Computed values

Crystal & Case & Functional & Result \\
\hline
[WO$_{2}$(C$_{3}$H$_{2}$O$_{4}$)(OH)$_{2}$]²⁻ anion in water & distorted octahedral, singlet, ligand bound by 2 carboxyl O; ligand, in any protonation state: malonate & ωB97M-V/SMD//B3LYP-D4 with no outer waters & lowest W–O(carboxyl) Wiberg bond index 0.30; highest WBI among the bonds from W to the ligand's carboxyl O atoms 0.31; WBI(W–O$_{oxo}$) 1.59; tungsten–hydroxo Wiberg bond order (WBO) 0.70 \\
aqueous [WO2(C2O4)(OH)(H2O)]⁻ & distorted octahedral, singlet, ligand bound by 2 carboxyl O; ligand, in any protonation state: oxalate & ωB97M-V/SMD//B3LYP-D4 with no outer waters & lowest W–O(carboxyl) Wiberg bond index 0.35; highest WBI among the bonds from W to the ligand's carboxyl O atoms 0.48; lowest tungsten–oxido Wiberg bond order 1.65; maximum tungsten–oxo bond order (Wiberg) 1.69; tungsten–hydroxo Wiberg bond order (WBO) 0.82; Wiberg bond index for W–O(aqua) 0.18 \\